DFT results

The (11$\bar{2}$0) facet of trigonal Al$_2$C$_2$TiW$_3$ (space group P3m1) (d$_{slab}$ = 7.5 Å) was studied in PET-OMat-S (machine-learned potential), where its surface formation energy equals 2.49 J/m^2.